DFT results

Within r²SCAN, a neutral vacant N site (site 2 of 5) in InAl5N5P (Cm, no. 8) (calculated in a cell of 36 atoms) is found to have a mean outward displacement of first-shell atoms from the defect site of 0.053 Å and a largest atomic shift in the host crystal of 0.094 Å.

A neutral vacant Y site (14-fold site) in Y6RhIn2 (P-62m, no. 189) (27-atom supercell, referenced to the pure elements) was studied in HSE (remark: doubtful: it includes the strain energy of another functional's geometry), where its defect formation enthalpy ΔHf equals 1.85 eV.

CsMnBiCl6(11-20) surface (P312, no. 149) (film thickness 13.7 Å) was studied in r²SCAN, where its electron affinity equals 3.40 eV.

Bi substituting for V (site 1 of 3) in V5S8 (C2/m) (1 in 10) was studied in HSE, where its calculated max. energy gap near EF equals 0.432 eV, its calculated HOMO-LUMO gap equals 0.432 eV, its net μ_spin per cell equals 16 μ_B and its largest on-site spin moment equals 1.977 μ_B.

Within HSEsol, Cd4HgSeTe4 (Imm2, no. 44) is found to have a calculated Eg^dir of 0.900 eV.

Mg2Ga(10-10) surface (P-62m, no. 189) (film thickness 20.1 Å) was studied in v2-sregTM (remark: doubtful), where its vacuum work function equals 3.89 eV.

Within LDA, Ag incorporated on the Ir sublattice in Ba6IrPt2 (R-3, no. 148) (1 of 4 replaced) (remark: doubtful: it includes the strain energy of another functional's geometry) is found to have a substitutional energy of -0.38 eV.

Within r²SCAN, BaCa2Br6(11-20) surface (P-31m, no. 162) (film thickness 7.4 Å) is found to have a valence band maximum below the vacuum level of 7.14 eV.

Within r²SCAN, PbCaZnS3 (Cmcm, no. 63) is found to have a median photon energy of the optical transitions of 5.176 eV.

A neutral vacant Ru site (site 2 of 5) in CrRu5 (Cm, no. 8) (calculated in a cell of 36 atoms) was studied in r²SCAN, where its mean outward displacement of first-shell atoms from the defect site equals 0.011 Å and its largest atomic shift in the host crystal equals 0.121 Å.

Within GGA-PBEsol, a neutral He interstitial in Sr2Pt4Si3 (C2, no. 5) (36-atom supercell, referenced to the pure elements) (remark: doubtful: the cell, or its vacuum, may be too small for this result) is found to have a defect formation enthalpy ΔHf of 0.90 eV.

Au5Sb3 (Pmm2, no. 25) was studied in optB88-vdW (remark: doubtful), where its N(E) within ~0.4 eV of EF equals 0.334 states/eV per atom.

ZrFe2Si (Fm-3m) was studied in PBEsol+DMFT, where its largest screened d-shell local moment in the paramagnetic phase equals 0.000 μ_B and its largest instantaneous d-shell magnetic moment equals 1.611 μ_B.

Within HSE, S substituting for N (next to 6 Ti) in HfTi2N3 (P4/nmm) (1 in 24) (remark: doubtful: it includes the strain energy of another functional's geometry) is found to have a substitutional energy of 2.08 eV.

Hf incorporated on the U sublattice in UIr2Si2 (I4/mmm, no. 139) (1 of 6 replaced) was studied in MS-B86bl (remark: doubtful: it includes the strain energy of another functional's geometry), where its substitutional energy equals -0.64 eV.

Within HSE12s, Y3CuAl3Si2 (P31m, no. 157) is found to have a N(E) within ~0.4 eV of EF of 0.334 states/eV per atom.

Zr incorporated on the Ta sublattice (site 3 of 3) in Ta5W3 (P4/mmm, no. 123) (1 of 20 replaced) was studied in BEEF-vdW, where its substitutional energy equals 0.69 eV.

Within r²SCAN, Ba2NiBiO6 (I4/mmm, no. 139) (remark: doubtful) is found to have a N(E) within ~0.4 eV of EF of 0.210 states/eV per atom.

Within SevenNet-l3i5+D3(BJ) (machine-learned potential), Te incorporated on the W sublattice in hexagonal tungsten disilicide (P6_222, no. 180) (1 of 9 replaced) is found to have a substitutional energy of 5.77 eV.

Within LDA, Au incorporated on the Ni sublattice in TiNiAl2 (P3m1, no. 156) (1 of 9 replaced) is found to have a N(E) within ~0.4 eV of EF of 0.701 states/eV per atom.

Within HSE, Tl2ZrSe3 (P21/m) is found to have a lattice parameter a of 8.199 Å, a length of lattice vector b of 3.945 Å, a c of 10.97 Å, a volumetric mass density of 6.949 g cm⁻³, a mean NN distance of 2.798 Å and a conventional unit-cell parameter β of 96.88 degrees.

Sr2PbZr3F18 (Immm, no. 71) was studied in GGA-PBEsol (remark: doubtful: two programs disagree under PBEsol), where its electron effective mass equals 3.25 m₀.

Within DD-r²SCANH, a neutral Ga interstitial in Ga5Al3P3As5 (P3m1, no. 156) (calculated in a cell of 48 atoms) is found to have a calculated max. energy gap near EF of 1.385 eV and a largest on-site spin moment of 0.078 μ_B.

Within GGA-PBEsol, neutral Cd on the Te site (next to 4 Cd) in Cd5Zn3Se6Te2 (R3m, no. 160) (48-atom supercell, referenced to the pure elements) (remark: doubtful: it relaxed to a cell whose proportions differ from the given one's by over 8%) is found to have a defect formation enthalpy ΔHf of 2.07 eV.